Crystal	System	Functional	net magnetic moment μ [Bohr magnetons per atom]
Mo₂S₆V	2D slab	revPBE	0.03